Computed values

vdW-DF3-opt2 gives MgGeSe2 (P-3m1) a mean atomic volume of 21.8 A^3/atom.
HSE predicts that In4Ga2P3Sb3 (Pmm2) has a calculated Eg (direct) of 0.398 eV and a hole eff. mass (directional harmonic avg.) of 0.098 m₀.
r²SCAN gives Sc₂Cu₂GeSn (P3m1, no. 156) (remark: doubtful) a direction-averaged Drude plasma frequency of 1.884 eV, a bare c-axis plasma frequency ωp,c of 1.213 eV and a ρ0 × λ (∥ c) of 122.2 10⁻¹⁶ Ω m².
rev-vdW-DF2 predicts that HgSbAs (P3m1, no. 156) has a frequency of the lowest Γ-point optical mode (negative values denote imaginary frequencies) of 52.29 cm⁻¹.
r²SCAN gives Pd₂TlRbCs₂S₄ (Cm, no. 8) an a of 10.69 angstrom, a lattice parameter b of 7.683 angstrom, a lattice constant c of 7.345 angstrom, a mass density of 5.266 g/cc, an average nearest-neighbour interatomic distance of 2.765 angstrom and a β (conventional cell) of 110.3 °.
mTASK predicts that CsKHgF6 (P3m1) (remark: doubtful: the average over energy may be far from the value at the Fermi level itself, and can even change the other way) has a density of states N(E) averaged over approximately EF ± 0.2 eV of 1.086 states/eV per atom.
r²SCAN gives AlBiCu₂OSe₃ (P1, no. 1) a calculated Eg (direct) of 0.940 eV.
HISS+SOC gives CdI2-type NiO₂ a calculated Eg of 2.61 eV.
r²SCAN predicts that BiAg₂NaBrCl₅ (P1, no. 1) has a mean atomic volume of 26.8 A^3/atom.
r²SCAN gives CdHg3ZnSe5 (R3m) a mass density of 6.965 g/cc, an average nearest-neighbour interatomic distance of 2.603 angstrom, an a of 4.286 angstrom, a lattice constant c of 52.80 angstrom and a mean distance between the selenium site and the 4 closest atoms of 2.632 angstrom.
GGA-PBEsol gives Mo3Ir (Pm-3n) (at 7.5 GPa) a density of states N(E) averaged over approximately EF ± 0.2 eV of 1.072 states/eV per atom.
PET-MAD-S 1.6 (machine-learned potential) predicts that Hf2Al (P63/mmc) has an elastic stiffness c44 of 59.21 GPa, a Voigt-Reuss-Hill Poisson ratio ν_VRH of 0.264, a speed of sound (longitudinal, polycrystalline) of 4.222 km s⁻¹, a transverse elastic wave velocity in the polycrystal of 2.390 km s⁻¹ and an elastic Debye temperature θD of 292.7 K.
rev-vdW-DF2 predicts that YB6 (Pm-3m) (remark: without LO-TO splitting) has a maximum zone-center phonon frequency (no LO-TO splitting) of 1343 cm⁻¹.
GGA-PBEsol gives ZnZr₂ (I4/mmm, no. 139) a formation enthalpy of -0.18 eV per atom.
r²SCAN gives SrAg2GaSn (I4mm) a mean atomic volume of 23.7 A^3/atom.
GGA-PBEsol gives Cd₂Mg₂Cs₄AsP₃ (Fmm2, no. 42) a formation enthalpy of -0.54 eV per atom.